Computed values

[PET-OMat-S (machine-learned potential)] ZrHf₄C₅ [#139], +0.75% biaxial strain in the (001) plane: energy relative to the unstrained cell = 2.328 meV/atom, mean in-plane stress, positive in tension = 3.878 GPa
[MACE-MPA-0 (machine-learned potential)] Al₂PAs [#166], +1% biaxial strain in the (0001) plane: energy relative to the unstrained cell = 1.600 meV/atom, mean in-plane stress, positive in tension = 1.474 GPa
[LDA] HfLa₂SrO₆ [#14], +3.6% shear strain between [001] and [010]: energy relative to the unstrained cell = 3.910 meV/atom, shear stress = 2.362 GPa
[r²SCAN+D3(BJ)] GaAs, +2.25% shear strain between [110] and [001]: energy relative to the unstrained cell = 2.120 meV/atom, shear stress = 1.369 GPa
[WC] Sn₂Si₃Ge₅ [#119], -1.5% biaxial strain in the (100) plane: energy relative to the unstrained cell = 4.879 meV/atom, mean in-plane stress, positive in tension = -2.070 GPa
[PBEsol] Al₃Sc₄N₇ [#71], -2.4% biaxial strain in the (001) plane: energy relative to the unstrained cell = 20.00 meV/atom, mean in-plane stress, positive in tension = -13.64 GPa
[PBE] In₂AlScO₆ [#146], -4.5% uniaxial strain along [0001]: energy relative to the unstrained cell = 14.39 meV/atom, uniaxial stress, positive in tension = -8.697 GPa
[PET-MAD-S 1.6 (machine-learned potential)] inverse perovskite InLa₃N, -1.2% biaxial strain in the (001) plane: energy relative to the unstrained cell = 3.343 meV/atom, mean in-plane stress, positive in tension = -1.681 GPa
[rigid-ion Morse (force field)] SnSi₂O₆ [#21], +1.5% biaxial strain in the (001) plane: energy relative to the unstrained cell = 2.213 meV/atom, mean in-plane stress, positive in tension = 1.401 GPa
[PET-OMAD-S (machine-learned potential)] rock-salt TlBr, +1.2% uniaxial strain along [001]: energy relative to the unstrained cell = 0.717 meV/atom, uniaxial stress, positive in tension = 0.520 GPa
[PET-OMAD-S (machine-learned potential)] Mo₅W₃ [#5], +2.4% biaxial strain in the (001) plane, other dimensions held: energy relative to the unstrained cell = 32.02 meV/atom, mean in-plane stress, positive in tension = 13.15 GPa
[EAM (force field)] Al₅CuW₂ [#123], +1.6% biaxial strain in the (110) plane: energy relative to the unstrained cell = 4.990 meV/atom, mean in-plane stress, positive in tension = 2.985 GPa